Calculations on La₂CuN₂F₂ (space group I4/mmm) with r²SCAN yield an unscreened free-carrier plasma energy ħω_p of 3.45 eV, a minimum principal-axis bare plasma energy ħω_p,min of 0.01 eV, a lowest plasmon energy of 11.45 eV, an interband threshold energy Eib of 0.99 eV, a total solar absorptance of an opaque surface of 67 % and a T_vis of a 10 nm film of 85 %.